First-principles data

[r²SCAN] SnZrScN (space group P63mc, #186): density = 6.543 g/cm³, mean distance to the nearest neighbour = 2.452 Å, lattice constant a = 3.288 Å, lattice constant c = 14.58 Å, mean distance from the Zr site to its 3 nearest neighbours = 2.308 Å
[PBEsol] Co6Rh3Pd (space group Amm2, #38): density = 10.74 g/cm³, mean distance to the nearest neighbour = 2.485 Å, lattice constant a = 3.678 Å, lattice constant b = 3.680 Å, lattice constant c = 17.56 Å, mean distance from Rh to its 12 nearest neighbours = 2.628 Å
[PBEsol] Co3Mo (space group Pmmn, #59): density = 10.16 g/cm³, mean distance to the nearest neighbour = 2.472 Å, lattice constant a = 4.026 Å, lattice constant b = 5.043 Å, lattice constant c = 4.393 Å, mean distance from the Co site to its 12 nearest neighbours = 2.505 Å
[PBEsol] lithium borocarbide (LiBC) (space group P-6m2, #187): density = 2.168 g/cm³, mean distance to the nearest neighbour = 1.841 Å, lattice constant a = 2.739 Å, lattice constant c = 3.509 Å, mean distance from the Li site to its 18 nearest neighbours = 2.487 Å